First-principles data

The (100) facet of InPd2Tb2 [P4/mbm] (3.8 Å thick) was studied in PBEsol+DMFT, where its max. long-lived d moment (PM state) equals 0.000 Bohr magnetons, its max. instantaneous d moment equals 0.765 Bohr magnetons and its mass enhancement m*/m equals 1.005.

Within r²SCAN, Li3NaH12Si8O24 [P1] is found to have a volume of 10.2 Å3/atom.

The (110) facet of NiPd2Pt2Fe5 [P4mm] (7.5 Å thick) was studied in GGA-PBEsol, where its mean nearest-neighbour distance equals 2.521 Å, its film thickness t from the outermost nuclear positions equals 5.747 Å and its minimum nearest-neighbour distance equals 2.355 Å.

Within r²SCAN, the (010) facet of RuB [Immm] (7.4 Å thick) is found to have a density of states N(E) averaged over approximately EF ± 0.2 eV of 0.559 states/eV per atom.

H substituting for O (H_O) in scheelite-type HfGeO4 (1 in every 16 substituted) was studied in r2SCAN+D3(BJ)-ATM, where its total magnetic moment per cell equals 1 Bohr magnetons and its maximum site-projected spin moment equals 0.174 Bohr magnetons.

The (100) facet of Rh8W [I4/mmm] (8.1 Å thick) was studied in r²SCAN, where its surface energy σ equals 2.65 J/m².

Within MS1, Be substituting for Si (Be_Si) in CrB-type ScSi [Cmcm] (1 in every 14 substituted) (remark: doubtful: it includes the strain energy of another functional's geometry) is found to have a substitution energy E_sub of 0.89 eV.

A neutral Te-on-Sc antisite (Te_Sc) (site 2 of 2) in Sc3AsTe2 [C2/c] (supercell size: 36 atoms) was studied in r2SCAN+rVV10+SOC, where its density of states N(E) averaged over approximately EF ± 0.4 eV equals 0.470 states/eV per atom.

Within GGA-PBEsol, a neutral Co vacancy (V_Co) (site 1 of 2) in Al5Co4Fe [P4/mmm] (40-site supercell, all Δμ = 0 relative to the elemental phases) is found to have a defect formation enthalpy ΔHf of 1.45 eV.

The (010) facet of Cu4Au [Immm] (3.5 Å thick) was studied in PET-OMat-S (machine-learned potential), where its surface energy σ equals 1.42 J/m². Measurements on Cu0.8Au0.2 (alloy) find a mean surface energy of 1.16 J/m² (1123 K).

PtZrSnSTe4Se [Cm] was studied in r²SCAN, where its volume equals 28.7 Å3/atom.

A neutral P vacancy (V_P) (next to 1 Al and 3 In) in AlIn2P3 [C222] (24-site supercell, all Δμ = 0 relative to the elemental phases) was studied in r²SCAN, where its defect formation enthalpy ΔHf equals 3.12 eV.